compound  symmetry  case  theory  result
Zn4SbAs  P4mm  -  DFT (PBE)  near-Fermi-level density of states (DOS, window half-width ≈ 0.2 eV) 0.349 states/eV per atom
PtSSe  -  freestanding sheet  DFT (PBE)  electron affinity χ 4.45 eV